DFT results

PBEsol gives Mn2Fe5Co (I4mm) a mean density of states in a window of roughly ±0.2 eV centred on E$_F$ of 0.953 states/eV per atom, a spin polarization near E$_F$ of 46.01 %, a Hill-averaged shear modulus G$_H$ of 108.6 GPa, an isotropic Young's modulus in the Voigt–Reuss–Hill (VRH) scheme of 283.1 GPa, a single-crystal elastic constant C11 of 414.0 GPa and a single-crystal elastic constant C12 of 105.0 GPa.
HSE12 predicts that the (0001) surface of VRh3 (P63/mmc) (6.4 Å film) has a mean density of states in a window of roughly ±0.2 eV centred on E$_F$ of 0.472 states/eV per atom.